Computed values

According to r²SCAN+rVV10, Sb2Te5 (C2/m) (remark: has imaginary modes) has a min. phonon freq. (imag. as negative) of -7 cm-1 and a maximum phonon wavenumber of 187 cm-1.

According to r²SCAN, elpasolite-type (NH4)2NaGaF6 (remark: has imaginary modes) has a min. phonon freq. (imag. as negative) of -329 cm-1, a maximum phonon wavenumber of 3526 cm-1 and a maximum ωLO(Γ) of 3522 cm-1.

According to r²SCAN+rVV10, Ba3CrS5 (P63/mcm) (remark: has imaginary modes) has a min. phonon freq. (imag. as negative) of -139 cm-1 and a maximum phonon wavenumber of 330 cm-1.

According to r²SCAN, hexagonal BaTiO3 (P63/mmc) (remark: has imaginary modes) has a min. phonon freq. (imag. as negative) of -123 cm-1 and a maximum phonon wavenumber of 776 cm-1.

According to r²SCAN+rVV10, SbF3 (P4/nmm) (remark: has imaginary modes) has a min. phonon freq. (imag. as negative) of -116 cm-1, a maximum phonon wavenumber of 637 cm-1 and a maximum ωLO(Γ) of 635 cm-1.

At the r²SCAN level, BaSrGeO4 (P21/m) (remark: has imaginary modes) shows a min. phonon freq. (imag. as negative) of -39 cm-1, a maximum phonon wavenumber of 785 cm-1 and a maximum ωLO(Γ) of 785 cm-1.

At the r²SCAN level, Zr2Rh (I4/mcm) (remark: has imaginary modes) shows a min. phonon freq. (imag. as negative) of -15 cm-1 and a maximum phonon wavenumber of 217 cm-1.

At the r²SCAN+rVV10 level, CsBiSnCl6 (P312) (remark: has imaginary modes) shows a min. phonon freq. (imag. as negative) of -48 cm-1 and a maximum phonon wavenumber of 248 cm-1.

At the r²SCAN level, ordered Ba0.8Ca0.2ZrO3 (I-42m) (remark: has imaginary modes) shows a min. phonon freq. (imag. as negative) of -120 cm-1 and a maximum phonon wavenumber of 807 cm-1.

According to r²SCAN, PtSi64 (P-43m) (remark: has imaginary modes) has a min. phonon freq. (imag. as negative) of -46 cm-1 and a maximum phonon wavenumber of 516 cm-1.

According to r²SCAN, Bi2RuO6 (C2/m) (remark: has imaginary modes) has a min. phonon freq. (imag. as negative) of -60 cm-1.

At the r²SCAN level, AgAsSe (P21) (remark: has imaginary modes) shows a min. phonon freq. (imag. as negative) of -19 cm-1.

According to r²SCAN, SrAu2Sn2 (P4/nmm) (remark: has imaginary modes) has a min. phonon freq. (imag. as negative) of -23 cm-1 and a maximum phonon wavenumber of 171 cm-1.

According to r²SCAN, Hg2ZnO3 (Cmc21) (remark: has imaginary modes) has a min. phonon freq. (imag. as negative) of -12 cm-1.

At the r²SCAN+U level, MnZrNbO6 (P42nm) (remark: has imaginary modes) shows a min. phonon freq. (imag. as negative) of -72 cm-1 and a maximum phonon wavenumber of 786 cm-1.

According to r²SCAN, ordered SrZr0.25Ti0.75O3 (Pmmm) (remark: has imaginary modes) has a min. phonon freq. (imag. as negative) of -199 cm-1 and a maximum phonon wavenumber of 932 cm-1.